First-principles data

formula; space group; case; method; atomic volume [Å3/atom]
RuRh2In3; P4/mmm; -; DFT (PBEsol); 16.2
V2WGe2; P4/mbm; -; HSEsol; 13.8
In2Ga2P3As; Pm; +0.75% (001) biaxial strain; DFT (r2SCAN); 23.8
Ni9ZnSb2; P4/mmm; -; DFT (PBEsol); 11.9
InAl3SbAs3; P3m1; +2% (0001) biaxial strain; DFT (PBEsol); 26.5
Ca2ZnNSb; P21/m; +0.5% (100) biaxial strain; DFT (r2SCAN); 22.1
Pb2ScTaO6; Pmm2; -; DFT (PBEsol); 13.6
Hf2Ni3CuGa2; P3m1; uniaxially strained by -0.75% along [0001]; PET-OMat-S (machine-learned potential); 14.6